{"compound": "ordered Mg0.5Cd0.5O", "space_group": "R3m, No. 160", "method": "DFT (r2SCAN)", "minimum optical phonon frequency ω_min at the Γ point (imaginary modes negative) [1/cm]": 88.01}
{"compound": "CSiZr3", "space_group": "Pm-3m, No. 221", "method": "DFT (r2SCAN)", "density of electronic states g(E) within roughly 0.2 eV on either side of the Fermi level [states/eV per atom]": 0.769, "G_Hill [GPa]": 23.32, "Young's modulus (Voigt–Reuss–Hill average) [GPa]": 66.43, "elastic stiffness constant C11 [GPa]": 198.0, "elastic stiffness constant C12 [GPa]": 121.3, "elastic stiffness constant C44 [GPa]": 16.53}
{"compound": "RhSc2Zn", "space_group": "P4/mmm, No. 123", "method": "hybrid DFT (HSE06)", "minimum optical phonon frequency ω_min at the Γ point (imaginary modes negative) [1/cm]": 121.2}
{"compound": "InPdTi2", "space_group": "P4/mmm, No. 123", "method": "HISS", "density of electronic states g(E) within roughly 0.2 eV on either side of the Fermi level [states/eV per atom]": 0.854, "Fermi velocity averaged over the Fermi surface [10⁵ m/s]": 3.907}
{"compound": "famatinite In0.25Ga0.75As", "system": "P = 1.5 GPa", "method": "DFT (r2SCAN)", "minimum optical phonon frequency ω_min at the Γ point (imaginary modes negative) [1/cm]": 69.61}
{"compound": "CoCu4Ni", "space_group": "P2/m, No. 10", "method": "HISS", "remark": "doubtful: the cell isn't fully relaxed", "magnetic moment per atom [μB/atom]": 0.5}
{"compound": "HgZn3TeSe3", "space_group": "Pm", "method": "Stillinger-Weber (force field)", "B_0 [GPa]": 66}
{"compound": "O6SeTe", "space_group": "R32, No. 155", "system": "2/2 superlattice", "method": "hybrid DFT (HSE06)", "calculated energy band gap [eV]": 2.5}
{"compound": "AgAuTeY2", "space_group": "P-6m2, No. 187", "system": "P = 1.5 GPa", "method": "WC", "calculated energy band gap [eV]": 0.0}
{"compound": "InO4P", "space_group": "I4_1/amd, No. 141", "method": "hybrid DFT (HSE06)", "calculated energy band gap [eV]": 5.2, "expt.": "InO4P (Cmcm): band gap = 3.8 eV"}
{"compound": "ordered Ca0.25Sr0.75S", "space_group": "P4/mmm, No. 123", "system": "biaxially strained by +1.5% in the (100) plane", "method": "hybrid DFT (HSE06)", "calculated energy band gap [eV]": 3.4}
{"compound": "SrSnF6", "space_group": "R-3", "method": "DFT (PBEsol)", "volume [Å³/atom]": 20}